Simulation summary

SiSn [P4322], (001) surface, 7.4 Å film, hydrogen-capped / HSE06 hybrid DFT / nucleus-to-nucleus film thickness excluding hydrogen atoms: 6.094 Å / shortest distance between non-H atoms: 2.345 Å
(100)-oriented ordered Sn₀.₂₅Ge₀.₇₅ surface [P2/m, no. 10], slab thickness 13.6 Å, H-passivated / r2SCAN meta-GGA / nucleus-to-nucleus film thickness excluding hydrogen atoms: 11.20 Å / shortest distance between non-H atoms: 2.448 Å